Simulation summary

Within r²SCAN, a Zn atom (bonded to 4 O; 3.36 Å from the defect) at an O vacancy (charge +2; the missing O was bonded to 2 In and 2 Zn; nearest metals Zn at 2.0 Å, In at 2.4 Å, Zn at 2.6 Å, In at 2.9 Å and Zn at 3.3 Å) in amorphous indium-zinc oxide (1:5 In:Zn) (remark: such values missed their lab check; a learned potential made the glass) is found to have a quadrupole coupling C_Q of ⁶⁷Zn of 13.5 MHz and a field-gradient asymmetry η of 0.19.
The Be_Ga–As_Ga center in GaAs (gallium arsenide) (charge 0, spin 1/2, about Cs symmetry, nucleus: As with 3 Ga at 2.46 to 2.47 Å and 1 As at 2.58 Å, with the most spin) was studied in HSE06 (remark: the isotropic part lacks core polarization; in a test radical the isotropic part was over 25% off the all-electron value), where its isotropic ⁷⁵As hyperfine coupling a equals 258 MHz and its axial ⁷⁵As hyperfine coupling b (A∥ = a + 2b) equals 68.3 MHz.
Within HISS, H interstitial near SiO2 on both polar faces of Al0.25Ga0.75N (0.0 Å into the amorphous SiO2 from interface 2, the N face, (000-1), of Al0.25Ga0.75N against SiO2, bonded to 1 O at charge +1, bonded to 1 N at charge -1) (remark: one site in one model; shallow levels aren't counted; the H stays a proton, with its electrons on the stack's own atoms; its depth differs with its charge) is found to have a stable charge with the Fermi level at the VBM of Al0.25Ga0.75N of 1 e and a stable charge with the Fermi level at the CBM of Al0.25Ga0.75N of -1 e.
Within ωB97M-V/SMD//B3LYP-D4 with no outer waters, the aqueous conversion of [Cu(CN)2(H2O)]⁻ (T-shaped, singlet, ligand bound by 2 C) to [Cu(CN)2]⁻ (linear, singlet, ligand bound by 2 C) (balanced by liquid water; ligand, in any protonation state: cyanide) (remark: not checked against measurements) is found to have a standard Gibbs energy change at 25 °C of -5.9 kJ/mol.
Within HISS, the Cd_Ga–Ca_Ga center in GaN (gallium nitride) (net spin 0 μB at charge 0 and 1 μB at charge -1) (remark: the spin is unsure; may be a broken-symmetry spin state; the carrier's state changes on the way, so the curve is extrapolated; from an extrapolated curve; such barriers missed their lab check, and real ones can be far lower) is found to have a classical capture barrier from the configuration-coordinate curves (electron capture at charge 0) of 2.06 eV.
the first transition state in the aqueous cleavage of the Si-O bond of Si(OH)3-OTi(OH)3 (a cluster model of a silicate of Ti) by HF2⁻ (3 further explicit waters, etchant at 1 mol/L, associative path; at this point: Si-F forms) was studied in ωB97M-V/SMD//B3LYP-D4, where its Si-O Wiberg bond order (bond to the leaving group) equals 0.70, its intrinsic atomic orbital charge on the central Si equals 1.90 e, its intrinsic atomic orbital charge on the leaving O equals -0.85 e and its Si-F Wiberg bond order (forming bond) equals 0.23.
Within binary-encounter-Bethe (BEB) theory on G0W0 levels//ωB97X-D3(BJ), gaseous AlMe(NHMe) (name: methyl(methylamido)aluminium) (remark: not checked against measurements) is found to have a total electron-impact ionization cross section at 50 eV of 12.3 Å², a total electron-impact ionization cross section at 70 eV of 12.6 Å², a total electron-impact ionization cross section at 100 eV of 12.0 Å², a total electron-impact ionization cross section at 200 eV of 9.19 Å², a total electron-impact ionization cross section at 500 eV of 5.25 Å² and a total electron-impact ionization cross section at 1000 eV of 3.15 Å².
Within r2SCAN+rVV10, the reaction PH* → P* + H* (decomposition of an adsorbed fragment; the group's H moves to a surface Si atom that is two bonds from its site) bridging the two atoms of one dimer (Si and Si) on otherwise clean pseudomorphic Si0.5Ge0.5(001)-2×1 on Si (−2.0% in-plane strain) (2.36 nm² cell) (remark: not checked against measurements; one random arrangement of the alloy) is found to have a reaction energy of 0.03 eV.
Within HSE06, Y on Al's site next to interstitial O in α-Al2O3 (R-3c) (charge +1, spin 1/2, about C1 symmetry, nucleus: O with 1 O at 1.32 Å, 2 Al at 1.90 to 2.09 Å and 1 Y at 2.44 Å, 1.32 Å from the atom with the most spin) is found to have a principal ¹⁷O hyperfine value (smallest in size) of 28.1 MHz, a principal ¹⁷O hyperfine value (middle in size) of 31.0 MHz, a principal ¹⁷O hyperfine value (largest in size) of -134 MHz and a core-polarization part of the isotropic ¹⁷O hyperfine coupling of 43.0 MHz.
Within r2SCAN on r2SCAN+rVV10 geometries, a surface N atom (bonded to 2 Si, and to O of the adsorbate; 3.4 Å below the adsorbate-free surface's top heavy atom) beside reacted O2 (split into O (on N) and O (on Si)) on NH2-, OH- and NH-terminated amorphous Si2N2O (1.7, 3.4 and 3.4 per nm², respectively) (coverage 0.85 per nm²) (remark: one small patch, and a learned potential made the glass; the surface is metastable, as it has a lower form; other products may be lower; less sure, as electrons probably drifted into a level that the hole pulls down) is found to have a Bader charge of N (with the core hole, counting its charge) of -0.95 e.
Within rev-vdW-DF2//r2SCAN+rVV10, the reaction O-In(acac)2* + H2O → O-In(OH)(acac)* + Hacac (co-reactant's ligand exchange; following O-H* + In(acac)3 → O-In(acac)2* + Hacac; the grafted In is bonded to one O and one OH of the surface) on α-cristobalite SiO2(101) with 4.9 single silanols per nm² (1.63 nm² cell) (remark: r2SCAN+rVV10 missed its lab check on barriers; a higher saddle may lie on the way; a lower path may exist) is found to have an activation barrier (from the adsorbed state) of 0.95 eV, a transition-state energy (relative to the separated reactants) of 0.10 eV and a reverse barrier (from the adsorbed products) of 0.02 eV.
Within HISS, the V_O–Y_Zr center in HfZrO4 (hafnium zirconium oxide) (Pc, no. 7) (on the O site with 1 Hf + 2 Zr neighbours at a mean 2.11 Å, net spin 0 μB at charge +1 and 1 μB at charge 0) (remark: the host also self-traps holes; such values missed their lab check) is found to have an emission width at 0 K (hole capture at charge 0) of 0.53 eV.
An O atom (bonded to 2 In and 2 Zn; 3.40 Å from the defect) at an O vacancy holding one H (charge -1; as H on metal; the missing O was bonded to 2 In, 1 Ga and 1 Zn; nearest metals Ga at 2.1 Å, In at 2.1 Å, Zn at 2.5 Å, In at 2.5 Å and In at 3.6 Å) in amorphous indium gallium zinc oxide with an atomic ratio of In:Ga:Zn = 3:2:1 was studied in LAK on r2SCAN geometries (remark: such values missed their lab check; a learned potential made the glass; metals trap two of the electrons, and in HSE06 such forms are almost never as stable as charge +1; includes a lasting rearrangement of the glass), where its quadrupole coupling C_Q of ¹⁷O equals 1.92 MHz.
the gas-phase reaction SbH2Et → SbH3 + C2H4 was studied in CCSD(T)//PBE0-D3(BJ) (remark: not checked against measurements), where its activation enthalpy at 298 K (one step) equals 239.3 kJ/mol.
Within r2SCAN+rVV10//rev-vdW-DF2, CHCC adsorbed on Al/Ir-terminated IrAl(110) precovered with 15.6 Al per nm² (1.02 nm² cell) (remark: the same calculation in rev-vdW-DF2 missed its lab check on clean surfaces; the surface itself rearranges) is found to have a formation energy (against CH4(g) and H2(g)) of 5.54 eV and a change in adsorption energy from the clean surface (positive if weaker) of -0.09 eV.
Within HSE06-D3(BJ)//r2SCAN+rVV10 with a ωB97M-V cluster correction, the etch step (*Ge)(*GeF)GeF2 + H2O(g) → (*Ge)GeF2(OH) + *GeHF (H2O breaking the Ge-Ge chain bond; once the site has reacted with 1 F2) on F-terminated Ge(110) (one F per surface Ge atom) (1.36 nm² cell) (remark: not checked against measurements) is found to have an adsorption energy before reaction (negative if bound) of -0.67 eV and a reaction energy (from the separated reactants to the product) of -0.53 eV.
Within ωB97M-V//ωB97X-D3(BJ), the protonolysis reaction WCl2F3(g) + HF(g) → WClF4(g) + HCl(g) (remark: this method missed its lab check on activation energies; the saddle lies below the separated products; strong spin-orbit coupling is left out) is found to have an activation enthalpy at 298 K (from separated reactants, doublet path) of -23.7 kJ/mol.
Sn_La in A-type La2O3 (charge -2, spin 1/2, about C1 symmetry) was studied in HSE06 (remark: this charge is never the stable one), where its net spin on all the La atoms equals 0.18 electrons, its net spin on all the O atoms equals 0.41 electrons and its net spin on all the Sn atoms equals 0.41 electrons.
Within r2SCAN+rVV10//rev-vdW-DF2, the reaction CHCCHO* + O* → CHCCO* + OH* on the Rh(100) surface (remark: not checked against measurements) is found to have a reaction energy (each species adsorbed separately) of 0.05 eV.
The Ga_Zn–Ag_Zn center in ZnO (zinc oxide) (charge +1, spin 1/2, about C1 symmetry) was studied in HSE06, where its net spin on all the Ag atoms equals 0.44 electrons, its net spin on all the Ga atoms equals 0.00 electrons, its net spin on all the O atoms equals 0.54 electrons and its net spin on all the Zn atoms equals 0.01 electrons.
Within PBEsol on HSE06 geometries, the F_i–S_O center in monoclinic HfO2 (charge 0, spin 1/2, on the O site with 3 Hf at a mean 2.08 Å, about C1 symmetry, nucleus: Hf with 7 O at 2.04 to 2.24 Å, 4.08 Å from the atom with the most spin) (remark: this charge is never the stable one) is found to have a net spin on the atom (in its Voronoi cell) of 0.009 electrons.
Within RPBE at r2SCAN's lattice, the Cr_i–B_Si center in Si (charge +1, Cs but nearly C3v symmetry, local vibrational mode: the 2nd highest of 2) is found to have a harmonic wavenumber (64-site cell, one k-point) of 538 cm-1.
a lone Co adatom on the Ti-alloyed Cu(111) surface, with Ti in 25% of top-layer sites was studied in transition-state theory on PBEsol with r2SCAN+rVV10's prefactor (remark: not checked against measurements; the adatom is metastable, as it's lower once it enters or rearranges the surface; functionals disagree on its spin; the added element's arrangement is assumed; the prefactor is assumed, and may be tenfold off), where its rate per path of exchange with a surface atom (25 °C) equals 0.0031 s⁻¹, its rate per path of exchange with a surface atom (100 °C) equals 3.0 s⁻¹, its rate per path of exchange with a surface atom (250 °C) equals 7600 s⁻¹ and its rate per path of exchange with a surface atom (400 °C) equals 580000 s⁻¹.
Within rev-vdW-DF2, the Si2H6* → 2 SiH3* reaction on the mixed nickel/silicon-terminated NiSi(111) carrying 1.7 CH2CHCH2 nm⁻² (1.16 nm² cell) (remark: this method missed its lab check on clean surfaces' barriers; the saddle has no imaginary mode on a rigid slab; the surface itself rearranges; an earlier saddle may be higher; it binds differently on the clean surface) is found to have an energy of the transition state less that on the clean surface, both relative to the gas of -0.46 eV.